Calculated properties

Task: estimate the r2SCAN+rVV10 result for the In(101)/ZnO(10−10) interface (remark: this method failed a lab check: a work of adhesion's change between two substrates).
Answer: W_sep 1.05 J/m2, work of adhesion (lesser of the work of separation and twice the metal surface energy) 1.03 J/m2 and Young contact angle θ_Y 0 deg

Q: What does r2SCAN+rVV10 give for tetragonal ZnSiAs2(110) covered by rhombohedral NaHoS2(10-14)?
A: The W_sep is 0.60 J/m2, the shortest interfacial contact distance is 2.26 Å and the interface dipole barrier is -1.44 eV.

Task: estimate the r2SCAN with HSE06 band edges result for the crystalline V/a-ZrO2 interface (remark: a learned potential made the glass; doubtful).
Answer: Φ_Bp 4.202 eV

Task: estimate the r2SCAN+rVV10 result for the Y(0001)/Sc-terminated ScB2(11−21) interface.
Answer: W_sep 2.27 J/m2, work of adhesion (lesser of the work of separation and twice the metal surface energy) 2.27 J/m2, Young contact angle θ_Y 28 deg and metal–substrate distance 1.96 Å

Q: What does r2SCAN with dielectric-dependent hybrid r2SCAN band edges give for the epitaxial BaO/Si(100) insulator-semiconductor interface, with 4 added O atoms (remark: this method failed its lab check)?
A: The hole barrier from Si into BaO is 1.48 eV and the E_c(BaO) − E_v(Si) is 2.66 eV.

Q: What does r2SCAN+rVV10 give for rhombohedral InSe(0001) covered by L12 CuAu3(100) (remark: this method failed a lab check: work of separation)?
A: The W_sep is 0.70 J/m2.

Task: estimate the r2SCAN+rVV10 result for the Au(001)/RuO2(101) interface.
Answer: W_sep 1.25 J/m2, work of adhesion (lesser of the work of separation and twice the metal surface energy) 1.25 J/m2, Young contact angle θ_Y 96 deg and metal–substrate distance 1.94 Å

Q: What does r2SCAN+rVV10 give for spinel Co3O4(100) covered by cubic CaS(100)?
A: The W_sep is 1.74 J/m2, the shortest interfacial contact distance is 2.23 Å and the interface dipole barrier is -1.57 eV.

Task: estimate the r2SCAN with HSE06 band edges result for the YSi3/a-HfO2 interface (remark: a learned potential made the glass; doubtful).
Answer: Φ_Bp 4.337 eV

Task: estimate the r2SCAN with HSE06 band edges result for Zr5Si3 on Si(001), with segregated Ba (remark: this method failed its lab check).
Answer: Φ_Bn 0.21 eV and Φ_Bp 0.90 eV

Task: estimate the r2SCAN with HSE06 band edges result for the interface between RuAl and AlP(001) (remark: this method failed a lab check: a barrier's change between two contacts on one III–V crystal; this method failed a lab check: a barrier's change between two nitrides or other such compounds on Si or Ge).
Answer: Φ_Bn 0.93 eV and Φ_Bp 1.33 eV

Q: What does HSE06 give for N in place of Si at the interface of MoSi2(110) on Si(001) (1.12×10¹⁴ per cm²) (remark: another sort of site lies lower; a coarse k-mesh; an idealized interface; the same calculation in r2SCAN failed its lab check)?
A: The electron Schottky barrier height shift, doped minus undoped is -0.07 eV.